Simulation summary

With HSE06, we obtain for BiInScO2 (space group No. 107) (under biaxial strain of -1.2% in the (001) plane) a calculated band gap of 0.00 eV.

With HSE06, we obtain for BaCuSn3 (space group I4mm) (+1% biaxial strain in the (100) plane, other dimensions held) (remark: without LO-TO splitting) a highest zone-center phonon of 158 cm⁻¹.